CsO₈P₂Ta (#12), substitutional N impurity at the O site (N_O) (site 2 of 3), 1 in 24 by PBEsol -> net spin moment of the cell 1 μB, largest spin moment on one atom 0.529 μB
PtNiAuGa (P4mm) by PBEsol -> density of states within about 0.4 eV of the Fermi level 0.388 states/eV per atom
CaAl$_2$B$_2$O$_7$ (R32) by HSE06 -> lattice constant a 4.803 Å, lattice constant c 23.66 Å
Ba$_3$Mn$_2$WO$_9$ (P$\bar{3}$m1) by SCAN0 (remark: doubtful) -> calculated widest gap near the Fermi level 1.199 eV, calculated gap between filled and empty levels 1.199 eV
Ba$_2$Si (Pnma), (0 0 1) facet, 5.0 Å thick layer by optB88-vdW (remark: doubtful: it includes the strain energy of another functional's geometry) -> surface energy 0.38 J/m²
LaTi2Ga4 (I4/mmm), (100) surface, 3.4 Å film by r²SCAN -> mean distance to the nearest neighbour 2.620 Å, distance between the film's outermost nuclei 2.601 Å, shortest distance between two atoms 2.321 Å
Cd$_5$Se$_3$Te$_2$ (R3m), (0 1 0) facet, 8.8 Å thick layer by HISS -> electron affinity 3.88 eV
L12-ordered CrPt$_3$, In$_\text{Cr}$, sublattice concentration 1/8 by LDA (VWN) -> density of states within about 0.4 eV of the Fermi level 1.109 states/eV per atom, spin polarisation near the Fermi level 58.08 %, largest spin moment on one atom 2.659 μB
BaIr (R-3m), (11-20) surface, 8.7 Å film by HSEsol -> calculated band gap 0.00 eV
Sr$_2$HfPbO$_6$ (P2$_1$/c), (0 1 0) facet, 8.8 Å thick layer by PBEsol -> surface energy 1.14 J/m²
Ba$_5$Ga$_2$Sb (Fmmm) by SOGGA -> density of states within about 0.4 eV of the Fermi level 0.967 states/eV per atom
Sr3Sc4O9 (R3), Pb substituting for Sc (site 2 of 4), 1 in 8 by PBEsol (remark: doubtful) -> net spin moment of the cell 0.124 μB, largest spin moment on one atom 0.021 μB
Mg$_3$BN$_3$ (P4/mmm), Ga$_\text{B}$, sublattice concentration 1/8 by DD-PBE0 (remark: doubtful) -> calculated widest gap near the Fermi level 1.522 eV
Fe$_7$Co$_2$ (P$\bar{3}$m1), (0001) facet, 14.6 Å thick layer by r²SCAN+rVV10 -> work function 3.74 eV
ScTi$_4$In$_5$ (P4/mmm), (1 1 0) facet, 8.5 Å thick layer by r²SCAN (remark: doubtful) -> net moment 0.50 μB per atom
Ti$_6$GaC (R$\bar{3}$) by r²SCAN+SOC -> density of states within about 0.4 eV of the Fermi level 0.913 states/eV per atom
BaRh$_2$F$_{12}$ (P$\bar{1}$), 2D form, layer count 1 by r²SCAN+D3(BJ) -> largest spin moment on one atom 1.064 μB
TiNb2Ru3 (P4/mmm), (110) surface, 10.7 Å film by PBEsol -> work function 4.50 eV
La$_2$Pd$_3$AgP$_4$ (P$\bar{4}$m2), As$_\text{P}$ (site 3 of 3), 25% As-doped by r²SCAN -> lattice constant a 4.390 Å, lattice constant c 9.814 Å, mean distance from the doped site to its 5 nearest neighbours 2.633 Å, change in volume per atom 2.399 %
Sc4HfTiO10 (Cm) by r²SCAN+D3(BJ)-ATM -> calculated widest gap near the Fermi level 3.719 eV, calculated gap between filled and empty levels 3.719 eV
MgCe2Si2 (P4/mbm), neutral Ce vacancy, 30-atom cell by PBEsol -> density of states within about 0.4 eV of the Fermi level 3.317 states/eV per atom, net spin moment of the cell 4.801 μB, largest spin moment on one atom 0.430 μB
Ir$_3$Ni$_7$ (C2/m), neutral V$_\text{Ni}$ (site 2 of 4), iridium-rich, 30 atoms/cell by MACE-MPA-0 (machine-learned potential) -> defect formation energy 1.73 eV
L12 TiAl3 (Pm-3m) by vdW-DF -> density of states within about 0.4 eV of the Fermi level 0.557 states/eV per atom
V$_4$Al$_3$ (I4/mmm) by r²SCAN -> volume 14.2 Å³ per atom
Mn$_2$CoAl$_3$ (P4/mmm), Sn$_\text{Al}$ (12-fold site), sublattice concentration 1/12 by PBEsol -> density of states within about 0.4 eV of the Fermi level 0.513 states/eV per atom, spin polarisation near the Fermi level -28.84 %, net spin moment of the cell 17.86 μB, largest spin moment on one atom 2.281 μB
PtNi$_2$, (010) surface slab, thickness ≈ 11 Å, Fe substituted for the outermost Ni by LDA -> net moment 0.96 μB per atom
Co$_3$Cu$_2$NiAl$_6$ (Pm) by r²SCAN -> density 6.129 g/cm³, mean distance to the nearest neighbour 2.457 Å, lattice constant a 6.458 Å, lattice constant b 2.832 Å, lattice constant c 8.171 Å, β of the conventional cell 108.0 °
ScTiIrCo (F-43m), Hf substituting for Ti, 1 in 8 by PBEsol+DMFT -> largest lasting moment of a d shell in the paramagnet 0.634 μB, largest instantaneous moment of a d shell 1.595 μB
Pt$_2$Pd$_7$ (P$\bar{3}$1m), (11$\bar{2}$0) facet, 9.5 Å thick layer by r²SCAN -> surface energy 1.77 J/m²
ZrCr$_2$Al$_4$ (I4/mmm), neutral V$_\text{Cr}$, calculated in a cell of 28 atoms by r²SCAN (remark: doubtful) -> spin polarisation near the Fermi level 5.03 %, net spin moment of the cell 4.326 μB, largest spin moment on one atom 2.863 μB
AgTl$_3$Te$_2$ (P2$_1$/c), Cd$_\text{Tl}$ (12-fold site), sublattice concentration 1/12 by r²SCAN -> substitution energy 0.84 eV
cubic Hf3N4 (I-43d), F substituting for N, 1 in 16 by r²SCAN -> lattice constant a 6.755 Å, mean distance from the doped site to its 9 nearest neighbours 2.563 Å, change in volume per atom 2.064 %